When rhombohedral Sc$_{2}$FeAl$_{3}$ (R$\bar{3}$m) (fixed Lu$_{2}$FeAl$_{3}$ cell) is calculated with LDA (VWN), the mean density of states in a window of roughly ±0.2 eV centred on E$_{F}$ is 1.009 states/eV per atom, the spin polarisation near the Fermi level is -18.47 % and the largest local spin magnetic moment μ$_{spin}$ is 1.910 μ_B.